Simulation summary

At the r²SCAN level, Co$_{2}$RhIr$_{2}$ [P-3m1, #164] shows an imaginary dielectric function ε$_{2}$ (interband only) at 0.5 eV of 138, an imaginary dielectric function ε$_{2}$ (interband only) at 0.75 eV of 106, an imaginary dielectric function ε$_{2}$ (interband only) at 1 eV of 71, an imaginary dielectric function ε$_{2}$ (interband only) at 1.25 eV of 69, an imaginary dielectric function ε$_{2}$ (interband only) at 1.5 eV of 57 and an imaginary dielectric function ε$_{2}$ (interband only) at 2 eV of 31.
According to r²SCAN, Pt2AsTe [P-6m2] has a D(E$_{F}$) with spin-orbit interaction of 0.58 per eV per atom.
According to r²SCAN, Sc$_{3}$Sn$_{4}$ [Cmcm, #63] has an ω$_{p}$ of 2.78 eV, an rms Fermi velocity ⟨v_F²⟩^(1/2) of 4.23 ×10⁵ m/s, a product of resistivity and mean free path of 28.4 ×10⁻¹⁶ Ω m², a ħω_p,min of 2.55 eV, a largest principal value of ω$_{p}$ of 3.01 eV and a resistivity scaling figure of merit ρλ for the best axis of 24.7 ×10⁻¹⁶ Ω m².
According to r2SCAN+rVV10, Rb3Y3ThTe8 [R-3m] has a principal EFG component V$_{zz}$ at the Th site of 3.57 ×10²¹ V/m², a η$_{Q}$(Th) of 0.00, an absolute value of the nuclear quadrupole coupling constant of thorium of 268 MHz and a highest NQR transition frequency for Th of 80.4 MHz.
At the r²SCAN level, BaMg3GeN4 [Cm] shows an effective mass of electrons of 0.44 m_e.
According to r²SCAN, Nb$_{4}$Co$_{5}$Sb$_{5}$ [I-4, #82] has an energy separation ΔE to the next valence band of 0.01 eV.
At the r2SCAN shifted to the HSE06 gap level, OsSbTe [P2$_{1}$/c, #14] shows a refractive index n$_{b}$ at 589 nm of 4.61, a principal refractive index at 589 nm (axis nearly normal to the ab plane) of 4.60 and a n(589 nm) at 6° from the a axis of 4.99.
According to r2SCAN+U shifted to the HSE06 gap, Rb4V3F10 [I4/mmm] has a refractive index n (λ → ∞) of 1.52, a high-frequency dielectric constant of 2.31, a refractive index at 589 nm of 1.53, a long-wavelength Δn of 0.002, a Δn at 589 nm of 0.002 and an Abbe number V$_{d}$ of 71.
At the r2SCAN+rVV10 level, NH4La(C2O4)(SO4)·H2O [P21/c] shows a shear modulus of 15.5 GPa, a tensile modulus of 41.6 GPa, a Poisson's ratio of 0.34, a crystal density of 2.93 g/cm³, a bulk modulus B of 42.2 GPa and a universal elastic anisotropy (A$_{U}$) of 3.0.
According to r2SCAN shifted to the HSE06 gap, KBiCu$_{2}$S$_{3}$ [P-1, #2] has a calculated onset–gap separation (E$_{onset}$ − E$_{gap}$) of 0.12 eV, a direct-transition absorption onset at α = 10 × 10⁴ cm⁻¹ of 2.10 eV, an α$_{direct}$ at λ = 589 nm of 10 per μm and a theoretical maximum power conversion efficiency of a 0.5 μm thick solar cell from direct absorption of 29.1 %.
According to r2SCAN+rVV10, Rb$_{2}$Y$_{2}$PuS$_{6}$ [C2/m, #12] has a b-axis hole mass m$_{h}$,b of 1.5 m_e and an a-axis hole effective mass of 1.8 m_e.
At the HSE level, C$_{12}$H$_{6}$F$_{6}$N$_{2}$O [C2/c, #15] shows a calculated direct band gap of 4.62 eV and a calculated E$_{gap}$ with SO coupling of 4.58 eV.